formula, space group, method, remark, energy of mixing from HfN and VN in the Fm-3m structure [meV/atom]
HfVN2, P4/mmm, r²SCAN+D3(BJ), "doubtful: the cells may be in different spin or electronic states, so their differences needn't come from the stated change", 69.28